r2SCAN predicts that GeVZr (P4/nmm) has a volume of 17 Å³ per atom.
HSE06 gives C8H12N2O4S2Zn (P21) a computed band gap of 5.4 eV.